Calculations on a neutral Ga-site vacancy in ZnGa2GeN4 (No. 121) with DFT-r2SCAN yield a change of the net moment by a vacancy of 3 μB.
With DFT-r2SCAN, we obtain for the (114) surface of La2TlIn (No. 123) a work function of 2.89 eV.
With DFT-r2SCAN, we obtain for Hf6C5 (No. 12) a net moment of 0.00 μB/atom.
Calculations on Zn3(AsO4)2·4H2O (P-1) with DFT-HSE06 yield a volume of 10.0 Å³/atom.